Calculations on the Si-H cleavage reaction between F⁻(aq) and the Si(GeH3)F2-H cluster model of SiGe (3 additional explicit H₂O, etchant at 1 mol L⁻¹, associative reaction path) with ωB97M-V/SMD//B3LYP-D4 (remark: this method missed its lab check; the change with temperature is unreliable) yield a largest free energy barrier at 80 °C measured from the reactants or any preceding minimum of 83.4 kJ mol⁻¹ and a base-10 logarithm of the per-bond Eyring rate in s⁻¹ at 80 °C and an etchant concentration of 1 mol L⁻¹ of 0.5.

With ωB97M-V/SMD//B3LYP-D4, we obtain for the aqueous cleavage of the In-As bond of In(OH)2(H2O)-AsH2 (a cluster model of InAs) by HBr (3 further explicit waters, etchant at 1 mol/L, its parts already together, a path on which the metal first binds the new group) (remark: this method missed its lab check; the change with temperature is unreliable; the metal has fewer neighbors than in many solids, so may react far more easily than its film; the metal may hold too few waters; ωB97M-V's barriers on metals are below measured ones) a largest free energy barrier at 80 °C measured from the reactants or any preceding minimum of 104.0 kJ mol⁻¹ and a per-bond log10 TST rate (rate in s⁻¹) for 1 M preassociated etchant at T = 80 °C of -2.5.

Calculations on the aqueous oxidation of the Si-Si bond of SiF-Si at a corner of a ten-atom cage cut from silicon and capped with H, as on a (111) face (a cluster model of silicon) by peracetic acid (with 3 extra water molecules treated explicitly, 1 mol L⁻¹ etchant, oxidation via a multistep mechanism) with ωB97M-V/SMD//B3LYP-D4 (remark: this method missed its lab check; the change with temperature is unreliable) yield a largest free energy barrier at 80 °C measured from the reactants or any preceding minimum of 96.1 kJ mol⁻¹ and a base-10 logarithm of the per-bond Eyring rate in s⁻¹ at 80 °C and an etchant concentration of 1 mol L⁻¹ of -1.4.

With ωB97M-V/SMD//B3LYP-D4, we obtain for the aqueous cleavage of the Si-N bond of SiCl(OH)2-NHSiH3 (a cluster model of nitride with leftover Cl) by HF (3 additional explicit H₂O, etchant at 1 mol L⁻¹, associative reaction path) (remark: this method missed its lab check; the change with temperature is unreliable; ωB97M-V's Si-N barriers are far below those from measured etch rates) a largest free energy barrier at 80 °C measured from the reactants or any preceding minimum of 53.6 kJ mol⁻¹ and a base-10 logarithm of the per-bond Eyring rate in s⁻¹ at 80 °C and an etchant concentration of 1 mol L⁻¹ of 4.9.

Calculations on the cleavage of the Si–Si bond in the Si cluster model SiF3-Si(SiH3)3 by aqueous OH⁻ (3 additional explicit H₂O, etchant at 1 mol L⁻¹, associative reaction path) with ωB97M-V/SMD//B3LYP-D4 (remark: this method missed its lab check; the change with temperature is unreliable) yield a largest free energy barrier at 80 °C measured from the reactants or any preceding minimum of 51.0 kJ mol⁻¹ and a base-10 logarithm of the per-bond Eyring rate in s⁻¹ at 80 °C and an etchant concentration of 1 mol L⁻¹ of 5.3.

With ωB97M-V/SMD//B3LYP-D4, we obtain for Ti–O bond cleavage in TiF3-OTi(OH)3 (a cluster model of TiO2) by OH⁻ in aqueous solution (3 more waters included explicitly, 1 mol dm⁻³ etchant, proceeds by hydrolysis) (remark: this method missed its lab check; the change with temperature is unreliable; the metal has fewer neighbors than in many solids, so may react far more easily than its film; the metal may hold too few waters; ωB97M-V's barriers on metals are below measured ones; forms with a further bridge, which can be much lower, were left out) a largest free energy barrier at 80 °C measured from the reactants or any preceding minimum of 44.2 kJ mol⁻¹ and a base-10 logarithm of the per-bond Eyring rate in s⁻¹ at 80 °C and an etchant concentration of 1 mol L⁻¹ of 6.3.

With ωB97M-V/SMD//B3LYP-D4, we obtain for Si–O bond cleavage in Si(OH)3-OSi(OH)F2 (a cluster model of SiO2) by OH⁻ in aqueous solution (3 additional explicit H₂O, etchant at 1 mol L⁻¹, associative reaction path) (remark: this method missed its lab check; the change with temperature is unreliable) a largest free energy barrier at 80 °C measured from the reactants or any preceding minimum of 71.4 kJ mol⁻¹ and a base-10 logarithm of the per-bond Eyring rate in s⁻¹ at 80 °C and an etchant concentration of 1 mol L⁻¹ of 2.3.

Calculations on Si–N bond cleavage by H3PO4 together with H3O⁺ in the silicon nitride cluster model Si(NH2)2F-NHSiH3 in aqueous solution (3 additional explicit water molecules, 1 M preassociated etchant, associative pathway) with ωB97M-V/SMD//B3LYP-D4 (remark: this method missed its lab check; the change with temperature is unreliable; probably overstates the barrier, as another protonated group would leave first; ωB97M-V's Si-N barriers are far below those from measured etch rates) yield a largest free energy barrier at 80 °C measured from the reactants or any preceding minimum of 45.4 kJ mol⁻¹, a per-bond log10 TST rate (rate in s⁻¹) for 1 M preassociated etchant at T = 80 °C of 6.2, a largest free energy barrier at 160 °C measured from the reactants or any preceding minimum of 45.0 kJ mol⁻¹ and a per-bond log10 TST rate (rate in s⁻¹) for 1 M preassociated etchant at T = 160 °C of 7.5.